Simulation summary

With r2SCAN, we obtain for intermetallic LaY3Au4 (space group R-3m) a La 5d partial density of states at the Fermi level per eV per La atom of 0.85, a La 4f partial density of states at the Fermi level per eV per La atom of 0.091, an Y 4d partial density of states at the Fermi level per eV per Y atom of 0.56 and an Au 5d partial density of states at the Fermi level per eV per Au atom of 0.068.
Calculations on intermetallic Y2NiPd3Ga4 (space group P-4m2) with r2SCAN yield an Y 4d partial density of states at the Fermi level per eV per Y atom of 0.85, a Ni 3d partial density of states at the Fermi level per eV per Ni atom of 0.65, a Pd 4d partial density of states at the Fermi level per eV per Pd atom of 0.27, a Ga 4s partial density of states at the Fermi level per eV per Ga atom of 0.048 and a Ga 4p partial density of states at the Fermi level per eV per Ga atom of 0.59.
Calculations on Hf2PtGa2 (space group P4/mbm) with r2SCAN yield a Hf 5d partial density of states at the Fermi level per eV per Hf atom of 0.54, a Pt 5d partial density of states at the Fermi level per eV per Pt atom of 0.14, a Ga 4s partial density of states at the Fermi level per eV per Ga atom of 0.010 and a Ga 4p partial density of states at the Fermi level per eV per Ga atom of 0.095.
With r2SCAN, we obtain for intermetallic PtAuGa2 (space group C2/m) a Pt 5d partial density of states at the Fermi level per eV per Pt atom of 0.19, an Au 5d partial density of states at the Fermi level per eV per Au atom of 0.081, a Ga 4s partial density of states at the Fermi level per eV per Ga atom of 0.076 and a Ga 4p partial density of states at the Fermi level per eV per Ga atom of 0.42.